Computed values

formula	space group	method	result
cubic CeCd$_{11}$	Pm$\bar{3}$m	r²SCAN	closest Cd–Cd contact distance 2.89 Å; nearest-neighbour bond length d(Ce–Cd) 3.53 Å
K4CoP2S8	P-1	r²SCAN+rVV10	nearest-neighbour bond length d(P–S) 2.01 Å; nearest-neighbour bond length d(Co–S) 2.23 Å; nearest-neighbour bond length d(K–S) 3.09 Å